Simulation summary

At the LAK on r2SCAN geometries level, Si₃Ge:Mn (P-4m2, [Mn] = 7.5×10²⁰ cm⁻³, 6.25% of Ge sites) (ordered alloy, neutral dopants in a periodic supercell, undoped r2SCAN lattice parameters, without SOC) (remark: not checked against measurements; the valence band edge is ill-defined) shows a centroid of the minority-spin Mn d resonance in the conduction band, measured from the valence band maximum of 1.68 eV, a minority-spin Mn d conduction-band level bottom above the VBM of 0.93 eV, a top of the minority-spin Mn d level in the conduction band above the valence band edge of 2.73 eV, an occupancy of the minority-spin Mn d level in the conduction band of 0.0 % and an on-site Mn contribution to the minority-channel Mn d state in the conduction band of 50 %.